1. one Br atom on free-standing graphene with a divacancy whose 4 rim atoms each carry one H, at the saddle point for passage through the sheet: r2SCAN+rVV10 (remark: within the noise) 3rd highest harmonic wavenumber of the guest with the sheet frozen 88 cm-1